ZrF4 on the (101) face of low-cristobalite SiO2 bearing 4.9 single silanol groups per nm² (0.61 intact molecules per nm²) was studied in r2SCAN+rVV10 (remark: this method missed its lab check), where its E_ads (negative for stable adsorption) equals -1.61 eV.

Within HSE06 on r2SCAN geometries, an O atom (bonded to 3 In; 2.96 Å from the defect) at interstitial H (charge -1; as a hydroxyl; nearest metals In at 2.6 Å, In at 2.7 Å, Ga at 2.8 Å, In at 2.8 Å and In at 3.0 Å) in amorphous InGaZnO4 generated with a cooling rate of 270 K/ps (remark: such values missed their lab check; a learned potential made the glass; metals trap two of the electrons, and in HSE06 such forms are almost never as stable as charge +1; includes a lasting rearrangement of the glass) is found to have a C_Q (e²qQ/h) of ¹⁷O of 5.61 MHz.

Within ωB97M-V/SMD//B3LYP-D4 with 12 explicit outer waters plus a DLPNO-CCSD(T) correction found without them, the aqueous equilibrium [NbO(OH)3(H2O)2] + HF ⇌ [NbOF(OH)2(H2O)2] + H2O (remark: not checked against measurements, and ωB97M-V/SMD's mean absolute error on binding constants is 1.8 log units) is found to have a decimal logarithm of the equilibrium constant K at 25 °C of 6.8.

Within PBEsol, Ta at the Σ7 (0001) twist grain boundary in hcp Ru (one solute atom per 1.33 nm²) (remark: only its sign in r2SCAN was checked against measurements) is found to have a Rice-Wang change in work of separation per solute atom, solute at its most stable site on either fracture surface (negative if embrittling) of -0.06 eV.

F on O's site next to interstitial F in monoclinic HfO2 (P21/c) (charge +1, spin 1/2, on the O site with 3 Hf at a mean 2.08 Å, about C1 symmetry, nucleus: Hf with 6 O at 2.04 to 2.22 Å and 2 F at 2.22 to 2.43 Å, 2.21 Å from the atom with the most spin) was studied in HSE06 (remark: a lower, rearranged state exists), where its Voronoi spin population of the atom equals -0.003 electrons and its atomic d spin population ρd (PAW sphere) equals -0.003 electrons.

Within r2SCAN+rVV10, the reaction Si2H6(g) + Cl* → SiH3* + SiH3Cl(g) (exchange with a surface group; the two bonds swap partners) at a surface Si atom on Si(001)-2x1:Cl (surface supercell of 2.36 nm²) is found to have a zero-point vibrational energy (ZPVE) correction to the barrier height, measured from the adsorbed state of -0.01 eV, a zero-point energy correction to the transition-state energy relative to the separated reactants of 0.01 eV, a ZPE contribution to the adsorption energy of the precursor state before reaction of 0.02 eV and a ZPE contribution to the overall reaction energy, with reactants and products both at infinite separation of 0.04 eV.

The reaction BuSH → SBu* + H* (by S-H scission; BuSH = butanethiol) on Cu(110) (clean surface) (surface cell area 1.08 nm², p = 10 Pa) was studied in transition-state theory on r2SCAN+rVV10 (remark: this method missed its lab check on sticking probabilities; assumes that the H is carried off), where its log10 of the net rate per site in s⁻¹ at 150 °C, ignoring competing reactions equals 4.4, its log10 of the net rate per site in s⁻¹ at 250 °C, ignoring competing reactions equals 4.4, its log10 of the net rate per site in s⁻¹ at 350 °C, ignoring competing reactions equals 4.3 and its log10 of the net rate per site in s⁻¹ at 450 °C, ignoring competing reactions equals 4.3.

Within ωB97M-V/C-PCM//B3LYP-D4, the aqueous cleavage of the Zr-O bond of Zr(OH)3-OZr(OH)3 (a cluster model of ZrO2) by HCl (3 further explicit waters, etchant at 1 mol/L, its parts already together, a path on which the metal first binds the new group) (remark: this method missed its lab check; the metal has fewer neighbors than in many solids, so may react far more easily than its film; the metal may hold too few waters; ωB97M-V's barriers on metals are below measured ones; forms with a further bridge, which can be much lower, were left out) is found to have a free energy of activation ΔG_act (25 °C, max. rise from reactants or any prior minimum) of 60.3 kJ/mol and a log10 of the pseudo-first-order Eyring rate constant per bond in s⁻¹ at 25 °C and 1 mol/L preassociated etchant of 2.2.